Computed values

YAgPb in No. 189
functional: GGA-PBE
remark: doubtful: the average over energy may be far from the value at the Fermi level itself, and can even change the other way
density of states N(E) averaged over approximately E$_{F}$ ± 0.4 eV: 0.247 states/eV per atom

Fe$_{7}$Co$_{4}$Ni$_{3}$ in No. 123, Zn-for-Fe substitution (ZnFe) (site 3 of 4), dopant: Zn, 14.3%
functional: r²SCAN
density of states N(E) averaged over approximately E$_{F}$ ± 0.4 eV: 0.658 states/eV per atom
spin polarization around the Fermi energy: -58.18 %
cell spin magnetic moment: 27.07 μ_B
largest local spin magnetic moment μ$_{spin}$: 3.112 μ_B

CsCl-type CoAl, neutral Al vacancy (VAl), supercell of 32 atoms
functional: GGA-PBEsol
density of states N(E) averaged over approximately E$_{F}$ ± 0.4 eV: 0.427 states/eV per atom

TaW2C3 in P-6m2, neutral Ta-on-W antisite, 24-atom cell
functional: r²SCAN
density of states N(E) averaged over approximately E$_{F}$ ± 0.4 eV: 0.416 states/eV per atom

cubic Laves phase LaAl2 in Fd-3m
functional: PW91
density of states N(E) averaged over approximately E$_{F}$ ± 0.4 eV: 0.593 states/eV per atom

HfNi4As2 in P42/mnm, neutral Ni-on-Hf antisite, 28-atom cell
functional: GGA-PBEsol
density of states N(E) averaged over approximately E$_{F}$ ± 0.4 eV: 0.696 states/eV per atom

BaCd$_{11}$ in No. 141
functional: vdW-DF-cx
remark: doubtful: the average over energy may be far from the value at the Fermi level itself, and can even change the other way
density of states N(E) averaged over approximately E$_{F}$ ± 0.4 eV: 0.279 states/eV per atom

Cu$_{5}$PdP$_{2}$As$_{2}$ in No. 42
functional: GGA-PBE
density of states N(E) averaged over approximately E$_{F}$ ± 0.4 eV: 0.558 states/eV per atom
formation energy referenced to the Pmm2 phases of Cu$_{3}$PAs and Pd$_{3}$PAs: 22.23 meV atom⁻¹

HfTiBN in No. 160, C-for-N substitution (CN), dopant: C, 25%
functional: RPBE
density of states N(E) averaged over approximately E$_{F}$ ± 0.4 eV: 0.274 states/eV per atom

Hf2Nb2C2PN in I4/mmm, neutral N-on-P antisite, 32-atom cell
functional: GGA-PBEsol
density of states N(E) averaged over approximately E$_{F}$ ± 0.4 eV: 0.399 states/eV per atom

TaCoSb in No. 216, neutral Ta self-interstitial ($\mathrm{Ta_{i}}$), supercell of 24 atoms
functional: r²SCAN
remark: doubtful
density of states N(E) averaged over approximately E$_{F}$ ± 0.4 eV: 0.516 states/eV per atom

A15 Nb$_{3}$Rh, neutral Rh vacancy (VRh), supercell of 32 atoms
functional: LDA
density of states N(E) averaged over approximately E$_{F}$ ± 0.4 eV: 1.005 states/eV per atom